Computed values

At the LAK on r2SCAN geometries level, an O atom (bonded to 1 In and 2 Ga; 3.52 Å from the defect) at interstitial H (charge +1; as a hydroxyl; nearest metals Ga at 2.5 Å, Ga at 2.6 Å, Ga at 2.6 Å, In at 2.8 Å and In at 2.9 Å) in a-In-Ga-O (cation ratio In:Ga = 2:1) (remark: such values missed their lab check; a learned potential made the glass; the sign means little, as η is near 1) shows a C_Q (e²qQ/h) of ¹⁷O of 4.25 MHz.
According to HSE06 on r2SCAN geometries, an O atom (bonded to 2 Ga and 1 Zn; 3.20 Å from the defect) at an O vacancy holding one H (charge -1; as H on metal; the missing O was bonded to 4 In; nearest metals In at 1.9 Å, In at 2.0 Å, In at 2.5 Å, In at 2.7 Å and Ga at 3.6 Å) in low-density a-InGaZnO4 model with ρ = 5.53 g·cm⁻³ (remark: such values missed their lab check; a learned potential made the glass; metals trap two of the electrons, and in HSE06 such forms are almost never as stable as charge +1; includes a lasting rearrangement of the glass) has a C_Q (e²qQ/h) of ¹⁷O of 4.93 MHz.
At the LAK on r2SCAN geometries level, an O atom (bonded to 2 Ga and 1 Zn at 1.84 to 1.94 Å) (the higher in coupling of 2 such) in amorphous multicomponent oxide with In, Ga and Zn cations in a mole ratio of 1:2:1 (defect-free, quenched sample 4) (remark: such values missed their lab check; a learned potential made the glass) shows a C_Q (e²qQ/h) of ¹⁷O of 5.14 MHz.
According to r2SCAN with semicore states, an O atom (bonded to 2 In and 1 Ga at 1.83 to 2.15 Å) in amorphous multicomponent oxide with In, Ga and Zn cations in a mole ratio of 10:1:1 (defect-free, quenched sample 2) (remark: such values missed their lab check; a learned potential made the glass) has a C_Q (e²qQ/h) of ¹⁷O of 5.51 MHz.
According to HSE06 on r2SCAN geometries, an O atom (bonded to 2 In and 1 Zn; 3.20 Å from the defect) at an O vacancy (charge 0; the missing O was bonded to 2 In and 2 Zn; nearest metals Zn at 1.7 Å, In at 1.7 Å, In at 2.3 Å, Zn at 3.0 Å and Ga at 3.5 Å) in amorphous multicomponent oxide with In, Ga and Zn cations in a mole ratio of 1:1:2 (remark: such values missed their lab check; a learned potential made the glass; the structure isn't a minimum in HSE06) has a C_Q (e²qQ/h) of ¹⁷O of 5.88 MHz.
According to DFT (r2SCAN), an O atom (bonded to 3 Ga; 3.23 Å from the defect) at an O vacancy (charge 0; the missing O was bonded to 3 Ga; nearest metals Ga at 1.5 Å, Ga at 1.6 Å, Ga at 2.2 Å, Ga at 3.4 Å and Ga at 3.5 Å) in non-crystalline Ga2O3 (remark: such values missed their lab check; a learned potential made the glass) has a C_Q (e²qQ/h) of ¹⁷O of 4.93 MHz and an electric field gradient asymmetry parameter of 0.17.
At the HSE06 on r2SCAN geometries level, an O atom (bonded to 2 Ga and 2 Zn; 3.34 Å from the defect) at an O vacancy holding one H (charge -1; as H on metal; the missing O was bonded to 3 Ga; nearest metals Ga at 1.4 Å, In at 2.1 Å, Zn at 2.4 Å, Ga at 3.3 Å and Ga at 3.4 Å) in amorphous multicomponent oxide with In, Ga and Zn cations in a mole ratio of 1:3:2 (remark: such values missed their lab check; a learned potential made the glass; metals trap two of the electrons, and in HSE06 such forms are almost never as stable as charge +1) shows a C_Q (e²qQ/h) of ¹⁷O of 3.42 MHz.
According to DFT (r2SCAN), an O atom (bonded to 3 In at 2.12 to 2.16 Å) in non-crystalline In2O3 (defect-free, quenched sample 3) (remark: such values missed their lab check; a learned potential made the glass) has a C_Q (e²qQ/h) of ¹⁷O of 2.73 MHz and an electric field gradient asymmetry parameter of 0.43.